the study of adsorption in HSE06+D4 (starting from r²SCAN's structures) predicts that beryllium aluminate(100) (Pnma) (slab: large) has an OH adsorption energy (HSE06+D4) of 0.75 eV.
the study of adsorption in HSE06+D4 (starting from r²SCAN's structures) predicts that orthorhombic chromium molybdate(100) (Pbcn) (slab: large) has an OH adsorption energy (HSE06+D4) of 1.21 eV.
the study of adsorption in HSE06+D4 (starting from r²SCAN's structures) gives BaNi$_{3}$O$_{7}$(0001) (R-3) (slab: large) an OH adsorption energy (HSE06+D4) of 2.59 eV.
the study of adsorption in HSE06+D4 (starting from r²SCAN's structures) gives SrCu$_{2}$O$_{4}$(001) (I4$_{1}$/amd) (slab: large) an OH adsorption energy (HSE06+D4) of 2.14 eV.
the study of adsorption in HSE06+D4 (starting from r²SCAN's structures) gives the (80-1) surface of Cu4Mg4NiO9 (C2/m) (slab: large) an OH adsorption energy (HSE06+D4) of 1.72 eV.
the study of adsorption in HSE06+D4 (starting from r²SCAN's structures) gives CaCu$_{2}$O$_{4}$(211) (I4$_{1}$/a) (slab: large) an OH adsorption energy (HSE06+D4) of -0.89 eV.
the study of adsorption in HSE06+D4 (starting from r²SCAN's structures) gives MgNiTi$_{3}$SnO$_{10}$(001) (P-1) an OH adsorption energy (HSE06+D4) of 0.86 eV.
the study of adsorption in HSE06+D4 (starting from r²SCAN's structures) gives Ni$_{5}$Nb$_{4}$O$_{15}$(0001) (P-3) (slab: large) an OH adsorption energy (HSE06+D4) of 1.24 eV.